Calculated properties

Q: What does r²SCAN with HSE06 band edges give for P vacancy in Zn2SnSiP4 [I-4]?
A: The ZPL of the conduction-band-to-defect transition (initial charge state +1) is 1.09 eV, the structural relaxation energy after a defect of charge +1 captures an electron is 0.19 eV, the average vibrational quantum for electron capture by a centre of charge +1 is 31 meV, the lower limit of the Huang-Rhys parameter for electron capture at q = +1 is 6.1, the classical CC-diagram barrier to nonradiative electron trapping by a defect of charge +1 is 1.05 eV and the emission maximum assuming radiative electron capture by a center of charge +1 is 0.90 eV.

Task: estimate the r²SCAN+rVV10 with HSE06 band edges result for Ga on Ge's site in Cs2GeCl6 [Fm-3m].
Answer: ZPL of the conduction-band-to-defect transition (initial charge state 0) 2.23 eV, structural relaxation energy after a defect of charge 0 captures an electron 1.73 eV, average vibrational quantum for electron capture by a centre of charge 0 27 meV, lower limit of the Huang-Rhys parameter for electron capture at q = 0 63.7 and classical CC-diagram barrier to nonradiative electron trapping by a defect of charge 0 0.04 eV